Calculated properties

When the gas-phase protolysis Ru(C2H5)Cp(CO)2 + HN(CH3)2 → Ru(N(CH3)2)Cp(CO)2 + C2H6 is calculated with transition-state theory with Eckart tunneling on ωB97M-V//ωB97X-D3(BJ) (remark: this method missed its lab check on rates), the decadic logarithm of the fraction of reactive collisions in the infinite-pressure limit at 100 °C is -36.9, the decadic logarithm of the fraction of reactive collisions in the infinite-pressure limit at 200 °C is -30.5, the decadic logarithm of the fraction of reactive collisions in the infinite-pressure limit at 300 °C is -26.2 and the decadic logarithm of the fraction of reactive collisions in the infinite-pressure limit at 400 °C is -23.2.